Computed values

Formula  Symmetry  Case  Method  Remark  Result
monoclinic HfO$_{2}$  -  Pb$_{\mathrm{Hf}}$ center, charge +1, spin 1/2, about C1 symmetry, nucleus: Pb with 7 O at 2.10 to 2.35 Å, part of the defect, 2.35 Å from the atom with the most spin  r2SCAN on HSE06 geometries  -  atomic spin population (Voronoi partitioning) -0.004 electrons
diamond-cubic Ge  Fd-3m  Bi$_{\mathrm{Ge}}$–V$_{\mathrm{Ge}}$ pair, at the measured lattice, charge -2, spin 1/2, about Cs symmetry, nucleus: Ge with 4 Ge at 2.45 to 2.48 Å, 4.26 Å from the atom with the most spin, mean of 2 alike  r2SCAN on HSE06 geometries  probably depends on the cell's size; sensitive to the k-mesh  atomic spin population (Voronoi partitioning) 0.031 electrons
C  Fd-3m  Se on C's site, charge +1, spin 1/2, about Cs symmetry, nucleus: C with 4 C at 1.52 to 1.57 Å, 2.45 Å from the atom with the most spin, mean of 2 alike  r2SCAN on HSE06 geometries  -  atomic spin population (Voronoi partitioning) 0.022 electrons
zircon-type HfSiO$_{4}$  -  Ni$_{\mathrm{Hf}}$ center, charge -1, spin 3/2, about Cs symmetry, nucleus: Hf with 8 O at 2.10 to 2.29 Å, 3.5 Å from the atom with the most spin, mean of 2 alike  r2SCAN on HSE06 geometries  -  atomic spin population (Voronoi partitioning) 0.002 electrons
diamond cubic Si  -  Zn$_{\mathrm{Si}}$–Na$_{\mathrm{i}}$ pair, charge 0, spin 1/2, about Cs symmetry, nucleus: Si with 4 Si at 2.33 to 2.35 Å, 3.86 Å from the atom with the most spin  r2SCAN on HSE06 geometries  probably depends on the cell's size  atomic spin population (Voronoi partitioning) 0.025 electrons
HfZrO$_{4}$  Pc  C$_{\mathrm{O}}$–Sc$_{\mathrm{Hf}}$ pair, polar orthorhombic phase, Hf and Zr in alternate (001) planes, charge +2, spin 1/2, on the O site with 1 Hf and 2 Zr at a mean 2.11 Å, about C1 symmetry, nucleus: Hf with 7 O at 2.02 to 2.30 Å and 1 C at 2.66 Å, 2.66 Å from the atom with the most spin  r2SCAN on HSE06 geometries  -  atomic spin population (Voronoi partitioning) 0.000 electrons
4H-SiC  P63mc  Ti on Si's site next to interstitial C, 4H polytype, charge -1, spin 1/2, on the quasi-cubic site of Si, about Cs symmetry, nucleus: Si with 4 C at 1.85 to 1.90 Å, 2.89 Å from the atom with the most spin, mean of 2 alike  HSE06  -  atomic spin population (Voronoi partitioning) 0.004 electrons; integrated s spin density inside the atomic PAW sphere 0.002 electrons; integrated p spin density inside the atomic PAW sphere 0.001 electrons
A-La$_{2}$O$_{3}$  -  N$_{\mathrm{O}}$–Y$_{\mathrm{La}}$ pair, charge 0, spin 1/2, on the O site with 6 La at a mean 2.73 Å, about Cs symmetry, nucleus: Y with 6 O at 2.24 to 2.73 Å and 1 N at 2.69 Å, part of the defect, 2.69 Å from the atom with the most spin  DD-PBE0 on HSE06 geometries  -  atomic spin population (Voronoi partitioning) -0.002 electrons
zinc-blende GaP  -  Cd$_{\mathrm{Ga}}$–Cd$_{\mathrm{Ga}}$ pair, charge -1, spin 1/2, about C2v symmetry, nucleus: Ga with 4 P at 2.30 to 2.37 Å, 2.3 Å from the atom with the most spin, mean of 2 alike  HSE06  -  atomic spin population (Voronoi partitioning) -0.001 electrons; integrated s spin density inside the atomic PAW sphere -0.003 electrons; integrated p spin density inside the atomic PAW sphere -0.008 electrons; d-orbital spin population in the atom's PAW sphere 0.008 electrons
monoclinic ZrO$_{2}$  -  N$_{\mathrm{O}}$–Ta$_{\mathrm{Zr}}$ pair, charge +1, spin 1/2, on the O site with 3 Zr at a mean 2.09 Å, about C1 symmetry, nucleus: Zr with 6 O at 2.03 to 2.26 Å and 1 N at 2.25 Å, 2.25 Å from the atom with the most spin  r2SCAN on HSE06 geometries  this charge is never the stable one  atomic spin population (Voronoi partitioning) -0.009 electrons
ZrSiO4  I41/amd  P on Si's site next to a vacancy of Zr, charge 0, spin 1/2, about C1 symmetry, nucleus: P with 4 O at 1.50 to 1.57 Å, part of the defect, 3.28 Å from the atom with the most spin  PBEsol on HSE06 geometries  this charge is never the stable one  atomic spin population (Voronoi partitioning) -0.001 electrons
zinc-blende GaAs  -  Ga$_{\mathrm{As}}$–Si$_{\mathrm{As}}$ pair, charge 0, spin 1/2, about C1 symmetry, nucleus: Ga with 3 Ga at 2.39 to 2.52 Å, part of the defect and with the most spin  PBEsol on HSE06 geometries  sensitive to the k-mesh  atomic spin population (Voronoi partitioning) 0.171 electrons